Q: What does r2SCAN+rVV10 give for Y on Bi's site in BiSbTe3 in P2/m (an ordered alloy)?
A: The nearest-neighbour Y–Te distance, charge state 0 is 3.09 Å and the displacement of Y from the lattice site in charge state 0 is 0.15 Å.